{"formula": "LiWO₃ (lithium tungsten oxide)", "sg": "C2/m", "xc": "r2SCAN+U", "nearest-neighbour bond length d(W–O) [Å]": 1.89, "nearest-neighbour bond length d(Li–O) [Å]": 1.95}
{"formula": "Cu₂Au₂Ge (copper gold germanide)", "sg": "C2/m", "xc": "r2SCAN", "remark": "elastically unstable", "elastic constant C44 [GPa]": 8.1, "elastic constant C55 [GPa]": 19.8, "elastic constant C66 [GPa]": 17.9, "elastic constant C15 [GPa]": -8.1, "elastic constant C25 [GPa]": -21.3, "elastic constant C35 [GPa]": 3.9}
{"formula": "intermetallic Au₂HfAl", "sg": "Fm3̄m", "xc": "r2SCAN", "bulk modulus B [GPa]": 158}
{"formula": "AgCuPdF₆ (silver copper palladium fluoride)", "sg": "P4₂nm", "xc": "r2SCAN", "formation energy from the elements [eV atom⁻¹]": -1.52}
{"formula": "EuMg2Al2N4", "sg": "Cm", "xc": "r2SCAN", "V/N [A^3/atom]": 12.2}
{"formula": "intermetallic Sc₅TiPd₆", "sg": "Immm", "xc": "r2SCAN", "V/N [A^3/atom]": 17.6}
{"formula": "Ti₃CuC (titanium copper carbide)", "sg": "Pm3̄m", "xc": "r2SCAN", "Fermi-level density of states [per eV per atom]": 0.44}
{"formula": "K₄La₆OsI₁₄ (potassium lanthanum osmium iodide)", "sg": "P4/mnc", "xc": "r2SCAN+rVV10", "3p-projected electron count per K site in the occupied bands": 6.0, "centre of gravity of the occupied K 3p states with respect to the Fermi energy [eV]": -15.85, "5d-projected electron count per La site in the occupied bands": 2.0, "4f-projected electron count per La site in the occupied bands": 0.2, "centre of gravity of the occupied La 4f states with respect to the Fermi energy [eV]": -2.76, "5d-projected electron count per Os site in the occupied bands": 6.8}
{"formula": "Ba2Co2PaO6", "sg": "R-3m", "xc": "HSE06", "max. abs. magnetic moment per Co atom (within atomic spheres) [Bohr magnetons]": 2.17}
{"formula": "Sm3Fe5O12", "sg": "Ia-3d", "xc": "r2SCAN+U", "formation energy from the elements [eV atom⁻¹]": -2.56}
{"formula": "Ag₂Ni₂AsO₆", "sg": "C2/m", "xc": "r2SCAN+U", "Ag local moment [Bohr magnetons]": -0.10, "Ni local moment [Bohr magnetons]": 1.56}
{"formula": "BeSiAsP", "sg": "I212121", "xc": "r2SCAN", "Bader volume averaged over Be sites [Å3]": 2.5, "Bader volume averaged over Si sites [Å3]": 10.5, "Bader volume averaged over As sites [Å3]": 29.3, "Bader volume averaged over P sites [Å3]": 28.9}